DFT results

Calculations on a surface Cu atom (bonded to 9 Cu, and to N of the adsorbate; 0.2 Å above the adsorbate-free surface's top heavy atom; one of 2 alike) beside intact adsorbed Sb(NMe2)3 on bare Cu(111) surface (coverage 1.14 per nm²) with r²SCAN on r²SCAN+rVV10 geometries yield a Bader charge on Cu in the ground state of 0.20 e and a Bader charge of Cu with the core hole (hole charge included) of 0.69 e.